Calculated properties

r2SCAN run on Cs8K8Pb15OsCl48 (P1) finished: cell volume per atom = 33.3 A^3/atom
r2SCAN run on Fe5SiB2 (I4/mcm), aluminum at an interstitial site (remark: with one B atom pushed out of its site, with the framework broken) finished: binding energy E_b of one inserted Al atom = -2.95 eV
r²SCAN+rVV10 run on (001)-oriented lithium zirconate surface (C2/c) finished: E_surf = 0.88 J/m2
r2SCAN run on Mg2CdZn2S5 (I-4m2), (100) surface finished: E_surf = 0.57 J/m2